{"compound": "VNbS₄", "space_group": "Cmmm, No. 65", "method": "PET-OMat-S (machine-learned potential)", "formation energy per atom [eV atom⁻¹]": -0.8}
{"compound": "Zn₂TiSnO₆", "space_group": "R3, No. 146", "method": "DFT (PBEsol)", "formation energy per atom [eV atom⁻¹]": -2.0}
{"compound": "ordered MgBr₀.₅Cl₁.₅", "space_group": "P1̄, No. 2", "method": "PBE+D3(BJ)", "formation energy per atom [eV atom⁻¹]": -1.9}
{"compound": "ordered TaWGe₁.₅Si₂.₅", "space_group": "Pm, No. 6", "method": "BLYP", "remark": "doubtful: it includes the strain energy of another functional's geometry", "formation energy per atom [eV atom⁻¹]": 0.1}
{"compound": "Ge3SiO8", "space_group": "P2/m", "method": "MACE-MPA-0 (machine-learned potential)", "formation energy per atom [eV atom⁻¹]": -2.0}
{"compound": "TiVW₂N₂", "space_group": "C222₁, No. 20", "method": "PET-OMat-S (machine-learned potential)", "formation energy per atom [eV atom⁻¹]": -0.6}
{"compound": "PbAgOF", "space_group": "P4/nmm", "method": "SevenNet-l3i5 (machine-learned potential)", "formation energy per atom [eV atom⁻¹]": -1.0}
{"compound": "ordered Zr₀.₅Ti₀.₅GeS₄", "space_group": "Immm, No. 71", "method": "SCAN", "remark": "doubtful: it includes the strain energy of another functional's geometry", "formation energy per atom [eV atom⁻¹]": -0.8}
{"compound": "Li₄MnVO₆", "space_group": "C2/c, No. 15", "method": "PBE+U", "formation energy per atom [eV atom⁻¹]": -2.3}
{"compound": "ordered Mg₀.₅Hg₀.₂₅Zn₀.₂₅O", "space_group": "I4mm, No. 107", "method": "DFT (PBE)", "formation energy per atom [eV atom⁻¹]": -1.6}
{"compound": "NiIn₂SnO₆", "space_group": "P6̄m2, No. 187", "method": "vdW-DF2", "remark": "doubtful: it includes the strain energy of another functional's geometry", "formation energy per atom [eV atom⁻¹]": -1.4}
{"compound": "beta-Cu₂HgI₄", "method": "rSCAN", "remark": "doubtful: it includes the strain energy of another functional's geometry", "formation energy per atom [eV atom⁻¹]": -0.4}
{"compound": "W₂CO", "space_group": "P6̄m2, No. 187", "method": "BLYP", "remark": "doubtful: it includes the strain energy of another functional's geometry", "formation energy per atom [eV atom⁻¹]": -0.3}
{"compound": "ordered Mg₀.₇₅Cd₀.₂₅F₂", "space_group": "Pm3̄m, No. 221", "method": "DFT (PBE)", "formation energy per atom [eV atom⁻¹]": -3.1}
{"compound": "CsSb", "space_group": "F-43m", "method": "DFT-LDA", "formation energy per atom [eV atom⁻¹]": 0.8}
{"compound": "Ti₄WC₅", "space_group": "R3̄m, No. 166", "method": "PET-OMat-S (machine-learned potential)", "formation energy per atom [eV atom⁻¹]": -0.7}
{"compound": "PtCu6Al", "space_group": "R-3m", "method": "WC", "remark": "doubtful: it includes the strain energy of another functional's geometry", "formation energy per atom [eV atom⁻¹]": -0.1}
{"compound": "Fe₂CoNi₅", "space_group": "Pmmm, No. 47", "method": "SevenNet-0 (machine-learned potential)", "formation energy per atom [eV atom⁻¹]": 0.0}
{"compound": "Cd₂PbSSe₂", "space_group": "I4̄m2, No. 119", "method": "DFT (r2SCAN)", "formation energy per atom [eV atom⁻¹]": -0.6}
{"compound": "Pd4GeSi3", "space_group": "R3", "method": "TPSS", "remark": "doubtful: it includes the strain energy of another functional's geometry", "formation energy per atom [eV atom⁻¹]": -0.4}
{"compound": "BaGeCl4", "space_group": "P4/nmm", "method": "optB88-vdW", "formation energy per atom [eV atom⁻¹]": -2.0}
{"compound": "AgPd₂CrO₄", "space_group": "C2/c, No. 15", "method": "PBE+U", "formation energy per atom [eV atom⁻¹]": -1.0}
{"compound": "ordered W₀.₂₅Mo₀.₇₅S₂", "space_group": "Pmm2, No. 25", "method": "SevenNet-0+D3(BJ) (machine-learned potential)", "formation energy per atom [eV atom⁻¹]": -1.0}
{"compound": "SrCoCrF7", "space_group": "C2", "method": "PBE+U", "formation energy per atom [eV atom⁻¹]": -3.2}
{"compound": "ordered GeSc₂Se₁.₅Te₂.₅", "space_group": "R3m, No. 160", "method": "optB88-vdW", "formation energy per atom [eV atom⁻¹]": -0.4}
{"compound": "ordered NiGe₀.₅Si₀.₅", "space_group": "Pmc2₁, No. 26", "method": "PET-OMat-S (machine-learned potential)", "formation energy per atom [eV atom⁻¹]": -0.4}
{"compound": "ordered Ta₀.₅Nb₀.₅C", "space_group": "P4/mmm, No. 123", "method": "DFT (r2SCAN)", "formation energy per atom [eV atom⁻¹]": -0.7}
{"compound": "Pb₃HgTe₄", "space_group": "R3m, No. 160", "method": "r²SCAN+rVV10", "remark": "doubtful: it includes the strain energy of another functional's geometry", "formation energy per atom [eV atom⁻¹]": -0.2}
{"compound": "Li2CuBi", "space_group": "Fm-3m", "method": "PET-OMat-S (machine-learned potential)", "formation energy per atom [eV atom⁻¹]": -0.2}
{"compound": "NaLaSn2O6", "space_group": "P4/mmm", "method": "SevenNet-0 (machine-learned potential)", "formation energy per atom [eV atom⁻¹]": -2.1}
{"compound": "CdSn₃S₄", "space_group": "P4mm, No. 99", "method": "DFT-LDA", "formation energy per atom [eV atom⁻¹]": -0.3}
{"compound": "Mo₃S₄Se₂", "system": "ultrathin sheet", "method": "SevenNet-0 (machine-learned potential)", "formation energy per atom [eV atom⁻¹]": -0.9}